crystal & symmetry & theory & heat of formation [eV per atom] \\
\hline
CdVI₄ & #12 & vdW-DF2 & -0.82 \\